First-principles data

* CuPt-ordered AlGaAs₂ (space group R3m), [0001] axis strained uniaxially by +3.6%: PET-OMAD-S (machine-learned potential) minimum optical phonon frequency ω_min at the Γ point (imaginary modes negative) 63.77 cm-1
* Mo3Pd (space group Pm-3m): EAM (force field) minimum optical phonon frequency ω_min at the Γ point (imaginary modes negative) 125.2 cm-1
* trigonal GaInSb₂ (space group P3m1): LDA minimum optical phonon frequency ω_min at the Γ point (imaginary modes negative) 32.95 cm-1
* LiAgF2 (space group R-3m): PBE minimum optical phonon frequency ω_min at the Γ point (imaginary modes negative) 88.79 cm-1, relative permittivity ε_r (electronic contribution, averaged over directions) 3.826, directionally averaged long-wavelength refractive index 1.956, signed birefringence (n_ε − n_ω) -0.254
* NbCrN (space group P4/nmm), -1% biaxial strain in the (001) plane: r2SCAN minimum optical phonon frequency ω_min at the Γ point (imaginary modes negative) 144.3 cm-1
* CdZnGa4O8 (space group F-43m): PBEsol minimum optical phonon frequency ω_min at the Γ point (imaginary modes negative) 125.8 cm-1, relative permittivity ε_r (electronic contribution, averaged over directions) 4.389, directionally averaged long-wavelength refractive index 2.095, signed birefringence (n_ε − n_ω) 0.000
* orthorhombic Ge₇Si (space group Pmm2), -3% equibiaxial strain in (100): PBEsol minimum optical phonon frequency ω_min at the Γ point (imaginary modes negative) 65.26 cm-1
* trigonal Al₂InSb₃ (space group P3m1), at 4.5 gigapascals: LDA minimum optical phonon frequency ω_min at the Γ point (imaginary modes negative) 30.23 cm-1
* Zn2BNbAs4 (space group I-4): PET-MAD-S 1.6 (machine-learned potential) minimum optical phonon frequency ω_min at the Γ point (imaginary modes negative) 73.26 cm-1
* SbAlPAs (space group Pmm2): PBE minimum optical phonon frequency ω_min at the Γ point (imaginary modes negative) 91.14 cm-1
* tetragonal Ga₂Ru₂Th (space group I4/mmm): PBEsol minimum optical phonon frequency ω_min at the Γ point (imaginary modes negative) 63.54 cm-1
* tetragonal MoWO₆ (space group P4mm): PET-MAD-S 1.6 (machine-learned potential) minimum optical phonon frequency ω_min at the Γ point (imaginary modes negative) -178.5 cm-1
* trigonal NiCo₂Ru₃ (space group P3̄m1): PET-OMat-S (machine-learned potential) minimum optical phonon frequency ω_min at the Γ point (imaginary modes negative) 92.95 cm-1
* tetragonal NiLi₂H₄ (space group I4/mmm): PBE minimum optical phonon frequency ω_min at the Γ point (imaginary modes negative) 220.1 cm-1
* tetragonal AlInO₃ (space group I4/mcm): PBE minimum optical phonon frequency ω_min at the Γ point (imaginary modes negative) -261.9 cm-1
* wurtzite InAs: GFN1-xTB (tight binding) minimum optical phonon frequency ω_min at the Γ point (imaginary modes negative) 15.07 cm-1